HSE06 (partly with r2SCAN force constants) + T-matrix and Boltzmann transport run on 4H-SiC, Y atom occupying a Si lattice site (Y_Si), 1×10²⁰ cm⁻³ defects of charge -1 on quasi-cubic Si sites of the 4H lattice, ignoring scattering by free carriers (remark: the same calculation in r2SCAN missed its lab check on dopants that give free carriers; the defect's scattering is probably a little low; from a small supercell, whose images affect the defect strongly) finished: lattice thermal conductivity at 300 K (perpendicular to c) = 171 W/(m K), lattice thermal conductivity at 300 K (along c) = 146 W/(m K)